According to r2SCAN, a stack of Al-doped HfO2/SiO2 on Si(001) (interface 1, the upper (001) face of Si against SiO2) (remark: one small model of the interface; the same calculation in HSE06 missed its lab check) has a valence band offset (VBM of Si less that of amorphous SiO2) of 3.07 eV and a conduction band offset (CBM of amorphous SiO2 less that of Si) of 2.53 eV. At the r2SCAN level, a stack of SiO2 on Si(001) (model 2) (interface 1) (remark: one small model of the interface; the same calculation in HSE06 missed its lab check) shows a valence band offset (VBM of Si less that of amorphous SiO2) of 3.16 eV and a conduction band offset (CBM of amorphous SiO2 less that of Si) of 2.44 eV.